Simulation summary

At the rVV10 level, HfTeSe (C2/m, No. 12) (-1.5% biaxial strain in the (100) plane) shows a volume of 28.2 Å3/atom.